First-principles data

When a Zn atom (bonded to 4 O; 3.30 Å from the defect) at interstitial H (charge +1; as a hydroxyl; nearest metals Ga at 2.5 Å, Zn at 2.7 Å, In at 2.9 Å, Ga at 3.0 Å and In at 3.0 Å) in amorphous InGaZnO4 of low density (5.24 g/cm³) is calculated with r²SCAN (remark: not checked against measurements; a learned potential made the glass; without the cell's charged background, about 0.2 eV higher per unit of positive charge; with the core hole its sign may differ), the initial-state zinc 1s core-electron binding energy minus its mean value in the film without defects is 0.11 eV and the initial-state Zn 1s core-level binding energy shift relative to the same atom in the defect-free structure is 0.14 eV.
When the band of the bend of OH bonded to Si (mixed with the bend of OH bonded to Hf and Si; Si-O stretch of OH bonded to Si; the 2nd highest in wavenumber of 3 such; one mode per cell) at the reacting site after the step O-H* + Hf(OMe)4 → O-Hf(OMe)3* + MeOH on alpha-cristobalite SiO2 (101) surface carrying 4.9 × 10¹⁴ single silanols/cm² (1.6 nm² supercell) is calculated with PBEsol (remark: such values missed their lab check in r2SCAN+rVV10; the product may have lower forms), the wave number (harmonic) is 996 1/cm.